Simulation summary

Crystal; System; Method; Remark; Result
(101) surface of α-cristobalite SiO2 with 4.9 Q³ silanols per nm²; "reaction O-SiHCl2* + H → O-SiHCl* + HCl (ligand's removal by a hydrogen atom; following O-H* + SiHCl3 → O-SiHCl2* + HCl; the grafted Si is bonded to one O of the surface), A_cell = 1.63 nm²"; HSE06-D3(BJ)//r²SCAN+rVV10 with a ωB97M-V cluster correction; not checked against measurements; "E(separated products) − E(separated reactants) 0.45 eV; ΔE (separated reactants → adsorbed products, before desorption) 0.08 eV; desorption energy of the gas-phase product 0.36 eV"
dissociation step *CH3C(CH3)N → *CH3CN + *CH3 on the (100) facet of TiN terminated by both N and Ti; -; optB88-vdW//rev-vdW-DF2; not checked against measurements; reaction energy with each species adsorbed separately 0.75 eV
pristine Ru(10-10) surface; etch step NF3(g) → F (on 1 Ru) + NF2 (on 1 Ru) (NF3 breaking its N-F bond), 0.92 nm² slab cell; r²SCAN+rVV10; "not checked against measurements; r2SCAN+rVV10's magnetism here may be an artefact"; product energy with respect to the separated reactants -3.21 eV
OH- and NH-terminated β-Si3N4(0001) (6.0 OH/nm², 6.0 NH/nm²); reaction Ru(dmbd)(CO)3 → Ru(dmbd)(CO)2* + CO (Ru(dmbd)(CO)3 = tricarbonyl(2,3-dimethylbutadiene)ruthenium), in-plane cell area 1.50 nm²; rev-vdW-DF2//r²SCAN+rVV10; "not checked against measurements; the slab has a lower form"; "adsorbed-product state energy with respect to the isolated reactants 0.86 eV; ΔE, separated reactants → separated products 0.98 eV; desorption energy of the gaseous by-product 0.12 eV"
CH3CH2C(O)CHCHCHCHCH(ads) → CH3CH2C(O)CHCHCCHCH(ads) + H(ads) on the Mo(110) surface; -; RPBE//rev-vdW-DF2; not checked against measurements; reaction energy with each species adsorbed separately -0.38 eV
amorphous Ta2O5 surface with an OH density of 4.7 nm⁻²; "reaction O-H* + MoCl5 → O-MoCl4* + HCl at a full inhibitor layer of (dimethylamino)trimethylsilane (bound by SiMe3(NMe2) + H* → SiC3H9* + C2H7N; 3.9 per nm²), less one molecule per cell,, in-plane cell area 1.27 nm²"; optB88-vdW//r²SCAN+rVV10; "not checked against measurements; a product has no bond to the surface, and might desorb; a surface atom is drawn up, over an unknown barrier; one patch of a glass that a learned potential made; the slab has a lower form"; ΔE, separated reactants → separated products 0.70 eV
clean Si(001)-2×1 whose outermost atomic layer is Sb; reaction Sn (adatom) + Sb (top layer) → Sn (top layer) + Sb (adatom) (an adatom's exchange into the top layer), in-plane supercell area 2.36 nm²; rev-vdW-DF2//r²SCAN+rVV10; "not checked against measurements; the path was followed in a higher electronic state"; energy of reaction 0.80 eV
dissociation step *Al(CH3)Cl2 → *AlCl2 + *CH3 on the (110) facet of NiAl terminated by both Al and Ni; -; r²SCAN+rVV10//rev-vdW-DF2; this method puts whole depositions too far uphill; reaction energy with each species adsorbed separately 0.27 eV